* Be₂Mg₅S₄Se₃ [R3m]: DFT-PBEsol reciprocal of the direction-averaged inverse hole effective mass 0.639 mₑ